DFT results

crystal, symmetry, theory, enthalpy of formation [eV/atom]
orthorhombic Rb2KCs3S6, Imm2, MACE-MPA-0 (machine-learned potential), -0.93